Computed values

When V substituting for Hf in GeHfO3 (R3m) (1 in 9) is calculated with HSE06 hybrid DFT (remark: doubtful), the calculated widest gap near the Fermi level is 2.758 eV.
We ran HSE12s on a neutral Te vacancy (site 2 of 2) in Cd3Zn3S4Te2 (P3m1) (36-atom cell) and found that its calculated widest gap near the Fermi level is 1.384 eV and its calculated gap between filled and empty levels is 1.384 eV.